Computed values

At the r2SCAN+U level, SrCu4F12 (space group C2/m) shows a B0 of 42 GPa. According to r2SCAN+rVV10, Sm₅In₂Te₂ (space group Cmce, orthorhombic) has an E_f of -1.08 eV atom⁻¹. At the r²SCAN level, Liᵢ in Hf₂ZrNi₄Si₄ (space group Immm, orthorhombic) shows a binding energy of a single interstitial Li atom of -2.87 eV, an insertion voltage V_ins (one Li atom added) of -2.87 V, a relaxation volume Ω_rel of an interstitial lithium atom of 10.7 Å^3 and a change in total cell magnetisation on addition of one lithium atom of 0.00 μ_B. At the r²SCAN level, DyPd₄P₃ (space group P4/mmm, tetragonal) shows a cell volume per atom of 16.0 Å³ per atom.